Simulation summary

[PBE] MgZrCu₂Sn₂ (space group I4̄2d): density = 6.56 g/cm³, energy relative to competing phases = 13 meV atom⁻¹, cohesive energy per atom = 3.79 eV atom⁻¹, N(E_F) = 0.13 per eV per atom
[r²SCAN+rVV10] RbAg₂NbS₄ (space group P1̄): density = 4.27 g/cm³, energy relative to competing phases = 25 meV atom⁻¹, cohesive energy per atom = 4.13 eV atom⁻¹
[r²SCAN+rVV10] RbSbBr₆ (space group F4̄3m): density = 3.91 g/cm³, energy relative to competing phases = 30 meV atom⁻¹, cohesive energy per atom = 2.44 eV atom⁻¹
[r²SCAN+rVV10] PbGeTe₃ (space group P3̄1m): density = 6.74 g/cm³, energy relative to competing phases = 41 meV atom⁻¹, cohesive energy per atom = 3.11 eV atom⁻¹, N(E_F) = 0.56 per eV per atom
[r²SCAN+rVV10] ordered Rb₀.₅Na₀.₅AuTe (space group Pmma): density = 6.69 g/cm³, cohesive energy per atom = 3.05 eV atom⁻¹
[r²SCAN+rVV10] RaBaSiS4 (space group Pnma): density = 4.53 g/cm³, cohesive energy per atom = 4.89 eV atom⁻¹
[r2SCAN] Ag₇O₈(O₂) (space group R3̄m): density = 6.32 g/cm³, energy relative to competing phases = 37 meV atom⁻¹, cohesive energy per atom = 2.95 eV atom⁻¹, N(E_F) = 0.64 per eV per atom
[r²SCAN+U] Sr₄Fe₄O₁₁ (space group I4/mmm): density = 5.33 g/cm³, energy relative to competing phases = 10 meV atom⁻¹
[r²SCAN+rVV10] KNaMn2O4 (space group C2/m): density = 4.22 g/cm³, energy relative to competing phases = 13 meV atom⁻¹, cohesive energy per atom = 4.61 eV atom⁻¹
[r2SCAN] LiLaTiO₄ (space group P4/nmm): density = 4.98 g/cm³, energy relative to competing phases = 23 meV atom⁻¹, cohesive energy per atom = 6.39 eV atom⁻¹
[r2SCAN] Pd₆Cu₂B (space group P3̄m1): density = 10.45 g/cm³, energy relative to competing phases = 42 meV atom⁻¹, cohesive energy per atom = 4.43 eV atom⁻¹, N(E_F) = 0.36 per eV per atom
[PBE] Ce₂OsAl₃ (space group R3̄m): density = 7.84 g/cm³, energy relative to competing phases = 34 meV atom⁻¹, cohesive energy per atom = 5.02 eV atom⁻¹, N(E_F) = 1.51 per eV per atom
[r2SCAN] LiFeNiGe (space group F4̄3m): density = 6.77 g/cm³, cohesive energy per atom = 3.83 eV atom⁻¹, N(E_F) = 0.192 per eV per atom
[optB86b-vdW] BHF₂ (space group P3₁21): density = 1.62 g/cm³, energy relative to competing phases = 38 meV atom⁻¹
[r2SCAN] Pa₂VRe₃ (space group P6₃/mmc): density = 16.33 g/cm³, energy relative to competing phases = 80 meV atom⁻¹, cohesive energy per atom = 6.84 eV atom⁻¹, N(E_F) = 1.36 per eV per atom
[r2SCAN] GdF3 (space group Pnma): density = 7.08 g/cm³, energy relative to competing phases = -1053 meV atom⁻¹, cohesive energy per atom = 6.08 eV atom⁻¹; vs measured: density = 7.047 g/cm³
[r²SCAN+rVV10] Hg₄O₂BrF (space group C2): density = 9.79 g/cm³, energy relative to competing phases = 32 meV atom⁻¹, cohesive energy per atom = 2.04 eV atom⁻¹
[r2SCAN] MgZn2-type ThTc₂: density = 12.26 g/cm³, energy relative to competing phases = -9 meV atom⁻¹, cohesive energy per atom = 6.28 eV atom⁻¹, N(E_F) = 0.72 per eV per atom
[rev-vdW-DF2] NO3Cl (space group Pc): density = 1.82 g/cm³, energy relative to competing phases = 45 meV atom⁻¹
[r2SCAN] LaPa₂Zn₉ (space group R3̄m): density = 9.09 g/cm³, energy relative to competing phases = 34 meV atom⁻¹, cohesive energy per atom = 2.70 eV atom⁻¹, N(E_F) = 0.54 per eV per atom
[r2SCAN] NaSrCrH₆ (space group F4̄3m): density = 2.66 g/cm³, energy relative to competing phases = -22 meV atom⁻¹, cohesive energy per atom = 2.65 eV atom⁻¹
[r²SCAN+rVV10] CrO(OH) (space group Pmn2₁): density = 4.57 g/cm³, energy relative to competing phases = -14 meV atom⁻¹, cohesive energy per atom = 4.93 eV atom⁻¹; vs measured: CrO(OH) (bracewellite, Pnma): density = 4.47 g/cm³ (single crystal)
[PBE] CrN2 (space group P63/mmc): density = 5.59 g/cm³, energy relative to competing phases = 28 meV atom⁻¹, cohesive energy per atom = 5.21 eV atom⁻¹
[r²SCAN+rVV10] ordered UAs₀.₅P₀.₅ (space group R3̄m): density = 10.16 g/cm³, energy relative to competing phases = 2 meV atom⁻¹, cohesive energy per atom = 5.87 eV atom⁻¹, N(E_F) = 0.61 per eV per atom
[r²SCAN+U] KNaCoO₃ (space group Cmcm): density = 3.42 g/cm³
[r²SCAN+rVV10] ordered K₀.₅Na₀.₅AuO₂ (space group C2/m): density = 7.44 g/cm³, energy relative to competing phases = 25 meV atom⁻¹, cohesive energy per atom = 3.54 eV atom⁻¹
[r2SCAN] Cu₂MnFeS₄ (space group Pm): density = 4.10 g/cm³, energy relative to competing phases = 34 meV atom⁻¹, cohesive energy per atom = 4.03 eV atom⁻¹, N(E_F) = 0.46 per eV per atom
[r2SCAN] Ba₂Cu₂PdO₅ (space group Cmmm): density = 6.28 g/cm³, cohesive energy per atom = 4.62 eV atom⁻¹, N(E_F) = 0.084 per eV per atom
[r2SCAN] MgSiF6 (space group P312): density = 3.21 g/cm³, energy relative to competing phases = 11 meV atom⁻¹, cohesive energy per atom = 5.06 eV atom⁻¹
[r2SCAN] orthorhombic LiCuVO₄: density = 4.34 g/cm³, energy relative to competing phases = 3 meV atom⁻¹, cohesive energy per atom = 5.10 eV atom⁻¹
[r2SCAN] Cs₁₂Cu₁₁O₁₂ (space group C2): density = 4.56 g/cm³, energy relative to competing phases = 26 meV atom⁻¹, cohesive energy per atom = 3.49 eV atom⁻¹
[PBE] AgSnF8 (space group Cm): density = 3.43 g/cm³, energy relative to competing phases = 22 meV atom⁻¹, cohesive energy per atom = 3.06 eV atom⁻¹